Simulation summary

Formula, Symmetry, Functional, Elastic stiffness constant C46 [GPa]
Ta₄NbIn, C2/m, r2SCAN, -1.1